DFT results

Crystal  Space group  Case  Functional  Remark  Result
Ag<sub>6</sub>Au<sub>7</sub> (10-11) surface  R-3m, no. 166  thickness t = 9.3 Å  DFT-PBEsol  -  calculated energy gap 0.0 eV
Pt4Pd4Zn  I4/mmm  -  DFT-PBEsol  -  formation enthalpy -0.2 eV atom⁻¹
AlGa<sub>5</sub>InP<sub>7</sub>  Imm2, no. 44  neutral vacancy on the Ga sublattice (V<sub>Ga</sub>) (site 3 of 5), 28-atom cell, chemical potentials of the pure elements  DFT-PBEsol  -  defect formation energy 4.2 eV
PtSrBa  P3m1, no. 156  -  DFT-PBEsol  -  volume per atom 40 Å3/atom
Rh2CoSe6  C2/m  (100) surface, 9.1 Å film  DFT-PBEsol  -  DOS within ~0.2 eV of E<sub>F</sub> 0.655 states/eV per atom
CaCo2SiP  I4mm  (100) surface, 3.8 Å film  DFT-HSE06  -  DOS within ~0.2 eV of E<sub>F</sub> 0.448 states/eV per atom
ordered InP<sub>0.2</sub>As<sub>0.8</sub> (100) surface  Imm2, no. 44  thickness t = 4.3 Å  DFT-PBEsol  -  ionization potential 5.2 eV
Ge<sub>7</sub>Sb  R3m, no. 160  -  DFT-r2SCAN  doubtful: the cell is unstable against strain in DFT  bulk modulus B<sub>0</sub> 73 GPa
PdSmKO<sub>3</sub> (100) surface  C2/m, no. 12  thickness t = 6.3 Å  PBEsol+U+D3(BJ)-ATM  -  conduction band minimum below the vacuum level 2.4 eV
β-B<sub>2</sub>O<sub>3</sub>  -  P on the O site (P<sub>O</sub>) (3-fold site), 1 out of 18  DFT-PBEsol  doubtful: the cell isn't fully relaxed  total magnetization of the cell 1 Bohr magnetons; highest spin moment of any atom 0.300 Bohr magnetons
GaAlCuTi<sub>6</sub>  P-6, no. 174  -  DFT-PBEsol  -  speed of sound (longitudinal, polycrystalline) 6.437 km s⁻¹; v<sub>t</sub> (polycrystal) 3.507 km s⁻¹; elastic Debye temperature θ<sub>D</sub> 463.8 K
Al<sub>7</sub>P<sub>4</sub>As<sub>3</sub>  C2, no. 5  Sn on the P site (Sn<sub>P</sub>) (site 2 of 2), 1 out of 8  DFT-HSE06  doubtful: it includes the strain energy of another functional's geometry  energy of substitution 3.2 eV
Pt<sub>4</sub>YCa<sub>3</sub>  I4/mmm, no. 139  neutral vacancy on the Pt sublattice (V<sub>Pt</sub>), 32-atom cell, chemical potentials of the pure elements  vdW-DF3-opt1  doubtful: it includes the strain energy of another functional's geometry  defect formation energy 1.6 eV
V<sub>2</sub>Sr<sub>3</sub>O<sub>8</sub> (100) surface  C2, no. 5  thickness t = 13.1 Å  BLYP  doubtful: it includes the strain energy of another functional's geometry  surface formation energy 0.6 J/m2
GaOs<sub>2</sub>Co<sub>2</sub>  Cm, no. 8  -  optPBE-vdW  -  volume per atom 13 Å3/atom
NpTe  Pm-3m, no. 221  -  DFT-HSE06  -  highest spin moment of any atom 4.338 Bohr magnetons